- TaN (P-62m), S trapped at a vacancy of Ta, the lowest of the inequivalent Ta sites: PBEsol on rescaled r2SCAN geometries (remark: not checked against measurements; the small cell strains the interstitial, raising its energy; includes the vacancy's move to another kind of site) base-10 logarithm of the number of vacancies per host atom needed to bind half of the sulfur atoms at 100 °C -36.5, base-10 logarithm of the number of vacancies per host atom needed to bind half of the sulfur atoms at 400 °C -20.4, base-10 logarithm of the number of vacancies per host atom needed to bind half of the sulfur atoms at 800 °C -13.0
- Ni3Al (#221), S bound to the Al vacancy: r2SCAN meta-GGA (remark: not checked against measurements; run without spin, though r2SCAN would give the crystal moments) base-10 logarithm of the number of vacancies per host atom needed to bind half of the sulfur atoms at 100 °C -43.3, base-10 logarithm of the number of vacancies per host atom needed to bind half of the sulfur atoms at 400 °C -25.2, base-10 logarithm of the number of vacancies per host atom needed to bind half of the sulfur atoms at 800 °C -16.8